Crystal	Symmetry	Theory	Mean electron mass within the layers [mₑ]
gamma′-GaSe	R-3m	r2SCAN+D4	0.15
LaMgAsI2	P3m1	r2SCAN+rVV10	0.78